Calculated properties

With r²SCAN+rVV10, we obtain for ordered In₀.₇₅Ga₀.₂₅Sb (No. 215) a net magnetization of 0.00 Bohr magnetons per atom.

With hybrid DFT (HSE06), we obtain for Mg3ZnO4 (Pm-3m) a calculated smallest direct gap of 5.29 eV, a density ρ of 4.46 g/cc and an E_hull (compound itself excluded from the hull) of 30 meV atom⁻¹.

Calculations on Ca5SiO4(PO4)2 (P212121) with DFT (r2SCAN) yield an incompressibility of 76 GPa.

With DFT (r2SCAN), we obtain for hafnium silicon selenide (No. 129) a shear elastic modulus of 45 GPa and a Young's modulus E of 105 GPa.